With PBEsol on HSE06 geometries, we obtain for O substituting for P adjacent to the Ga vacancy (O_P–V_Ga) in zinc-blende GaP (charge 0, spin 1, about C3v symmetry, nucleus: P with 4 Ga at 2.36 to 2.39 Å, 3.93 Å from the atom with the most spin, mean of 6 alike) a net spin on the atom (in its Voronoi cell) of 0.042 electrons. Calculations on Sc on Si's site next to interstitial F in 4H-SiC (P63mc) (4H polytype, charge -1, spin 1/2, on the quasi-cubic site of Si, about C1 symmetry, nucleus: Si with 4 C at 1.87 to 1.89 Å, 4.38 Å from the atom with the most spin) with HSE06 hybrid DFT (remark: this charge is never the stable one) yield a net spin on the atom (in its Voronoi cell) of 0.017 electrons, a net s spin on the atom (in its PAW sphere) of 0.002 electrons, a net p spin on the atom (in its PAW sphere) of 0.009 electrons and a net d spin on the atom (in its PAW sphere) of 0.003 electrons.